formula & symmetry & case & theory & remark & result \\
\hline
reaction of SiF3–OSi(OSiH3)3 (model compound for SiO2) with HF and the H3O⁺ ion that cleaves the Si–O linkage in water & - & 1 M pre-complexed etchant, +3 explicit H2O, associative route & ωB97M-V/C-PCM//B3LYP-D4 & this method missed its lab check; in ωB97M-V/SMD it lies below a neighboring minimum, so is no barrier from that side & ΔG‡ for H transfer via TS3 measured from the separated reactants at 25 °C 48.9 kJ mol⁻¹ \\
pair of neutral Li and Mo atoms in vacuum & - & head-on impact, CM-frame energies, lowest electronic state obtained & scalar-relativistic PBE0 & not checked against measurements & turning-point distance for a collision energy of 1 eV 1.892 angstrom; turning-point distance for a collision energy of 3 eV 1.641 angstrom; turning-point distance for a collision energy of 10 eV 1.247 angstrom; turning-point distance for a collision energy of 30 eV 0.979 angstrom; turning-point distance for a collision energy of 100 eV 0.712 angstrom; turning-point distance for a collision energy of 300 eV 0.501 angstrom \\
NbP (niobium phosphide) & I41md & unsupported Ø 0.78 nm nanowire with [100] axial orientation, made, 10-atom Nb5P5 repeat unit & r2SCAN & - & fractional coordination loss 1 − ⟨Z⟩/Z_bulk of the ideal cut (neighbors within 3.06 Å) 27 %; proportion of under-coordinated atoms in the unrelaxed, as-cut geometry 80 % \\
rhombohedral Sb2Te3 & R-3m & Ta_Sb & HSE06 & - & distance between Ta and its nearest neighbor Te in the +2 charge state 2.79 angstrom; displacement of Ta from the lattice site in charge state +2 0.22 angstrom; distance between Ta and its nearest neighbor Te in the +1 charge state 2.80 angstrom; displacement of Ta from the lattice site in charge state +1 0.20 angstrom; distance between Ta and its nearest neighbor Te in the 0 charge state 2.81 angstrom; displacement of Ta from the lattice site in charge state 0 0.19 angstrom \\